| Compound | System | Method | Remark | Log10 of the rate constant of the reaction from the adsorbed state in s⁻¹ (250 °C) |
|---|---|---|---|---|
| amorphous HfO2 with 6.7 OH per nm² | reaction O-H* + HfI4 → O-HfI3* + HI at a full inhibitor layer of butanethiol (bound by BuSH + OH* → C4H9S* + H2O; 3.3 per nm²), 1.19 nm² cell, gas at 10 Pa | transition-state theory on optB88-vdW//r2SCAN+rVV10 | not checked against measurements; one patch of a glass that a learned potential made; with estimated vibrations | -0.1 |
| bare W(110) surface | reaction triazole → C2H3N3* (with its ring open; triazole = 1,2,4-triazole), 1.13 nm² cell, gas at 10 Pa | transition-state theory on rev-vdW-DF2//r2SCAN+rVV10 | this method missed its lab check on sticking probabilities; with estimated vibrations | 12.4 |
| amorphous SiO2 with 4.1 OH per nm² | reaction HexSH → C6H13S* + H* (by S-H scission, opening one of the surface's Si-O bonds; HexSH = hexanethiol), 1.45 nm² cell, gas at 10 Pa | transition-state theory on HSE06-D3(BJ)//r2SCAN+rVV10 | r2SCAN+rVV10 missed its lab check on sticking probabilities; a lower path may exist; one patch of a glass that a learned potential made; the saddle covers only part of the step; the slab has a lower form; with estimated vibrations | -4.5 |
| bare Mo(110) surface | reaction SiMe3(OMe) → SiMe3* + OMe* (SiMe3(OMe) = methoxytrimethylsilane), 1.12 nm² cell, gas at 10 Pa | transition-state theory on rev-vdW-DF2//r2SCAN+rVV10 | this method missed its lab check on sticking probabilities | 7.1 |
| Si(100) (2×1) reconstructed surface with every dimer atom capped by one H | reaction Si-H* + Si3H8 → Si-SiH2(SiH3)* + SiH4, 1.18 nm² cell, gas at 10 Pa | transition-state theory on optB88-vdW//r2SCAN+rVV10 | r2SCAN+rVV10 missed its lab check on sticking probabilities; with estimated vibrations | -9.8 |
| amorphous Si3N4 with 4.3 NH2 and 4.3 NH per 100 Å² of surface | reaction Mo(CO)6 → MoC6O6(NH2)* (in which the surface's Si-N bond parts, with what it took from the surface in brackets) at a full inhibitor layer of hexafluoroacetylacetone (enol) (bound by Hhfac + NH2* → C5HO2F6* + NH3; 1.7 per nm²), less one molecule per cell,, 1.16 nm² cell, gas at 10 Pa | transition-state theory on rev-vdW-DF2//r2SCAN+rVV10 | not checked against measurements; its edge-sharing tetrahedra may be unusually reactive; one patch of a glass that a learned potential made; the slab has a lower form; with estimated vibrations | -2.4 |
| bare Ru(0001) surface | reaction [C4H7O]* + Ru(dmbd)(CO)3 → [C4H7O]Ru(dmbd)(CO)2* + CO (Ru(dmbd)(CO)3 = tricarbonyl(2,3-dimethylbutadiene)ruthenium) at a full inhibitor layer of butanal (bound by butanal → C4H7O* + ½ H2; 3.8 per nm²), 1.57 nm² cell, gas at 10 Pa | transition-state theory on optB88-vdW//r2SCAN+rVV10 | not checked against measurements; from a constrained structure, not a true saddle; the constraint may raise the top; the products lie above the transition state; with estimated vibrations | -10.3 |
| pristine TiN(100) | reaction Ru(chd)(CO)3 → RuC9H8O3* (in which its C bonds to the surface's N; Ru(chd)(CO)3 = tricarbonyl(1,3-cyclohexadiene)ruthenium), 1.16 nm² cell, gas at 10 Pa | transition-state theory on optB88-vdW//r2SCAN+rVV10 | r2SCAN+rVV10 missed its lab check on sticking probabilities; a structure isn't fully relaxed; with estimated vibrations | 5.1 |
| amorphous Al2O3 with 7.2 OH per nm² | reaction PH3 → PH2* + H*, 1.11 nm² cell, gas at 10 Pa | transition-state theory on ωB97M-V//r2SCAN+rVV10 | r2SCAN+rVV10 missed its lab check on sticking probabilities; includes a surface proton's move; one patch of a glass that a learned potential made; the slab has a lower form; with estimated vibrations | -11.1 |
| bare Cu(111) surface | reaction Hf(NMe2)4 → C8H23HfN4* + H* (by C-H scission; Hf(NMe2)4 = tetrakis(dimethylamido)hafnium) at a full inhibitor layer of 1-hexyne (bound by BuCCH → C6H9* + ½ H2; 6.1 per nm²), 1.48 nm² cell, gas at 10 Pa | transition-state theory on rev-vdW-DF2//r2SCAN+rVV10 | not checked against measurements; a surface atom is drawn up, over an unknown barrier; from a constrained structure, not a true saddle; with estimated vibrations | -35.4 |
| a-TiO2 slab with 4.1 surface OH per nm² | reaction O-H* + HfCpCl3 → O-HfCl3* + CpH (HfCpCl3 = trichloro(cyclopentadienyl)hafnium), 1.46 nm² cell, gas at 10 Pa | transition-state theory on rev-vdW-DF2//r2SCAN+rVV10 | this method missed its lab check on sticking probabilities; one patch of a glass that a learned potential made; with estimated vibrations | 3.5 |
| AlN(0001), with NH2 on three in four of the top Al atoms and NH3 on the rest | reaction NH2* + BuPO3H2 → O2P(OH)Bu* + NH3 (BuPO3H2 = butylphosphonic acid), 1.00 nm² cell, gas at 10 Pa | transition-state theory on rev-vdW-DF2//r2SCAN+rVV10 | this method missed its lab check on sticking probabilities; a higher saddle may lie on the way; the polar slab has an unscreened field; with estimated vibrations | -16.8 |